Within r2SCAN, K3Na2AlGe2S8 [C2] is found to have a ΔE_f of -1.13 eV/atom.